{"formula": "thermal ALD of Ir on Ir(100) using Ir(CH2CHCH2)(CO)3 and O3", "case": "doses: 10 Pa for 2 s then 100 Pa for 10 s, with 5 s purges", "xc": "a mean-field microkinetic model on optB88-vdW//rev-vdW-DF2 (worse than guessing on published processes)", "remark": "this model missed its lab check; the precursor already loosens a ligand as it lands; the model has no sink for the precursor's carbon, so any that stays limits growth; no growth of Ir, with solid C favoured; that may be false, as this functional puts deposition too far uphill", "net Ir GPC at 100 °C [atoms/nm²]": 0.00}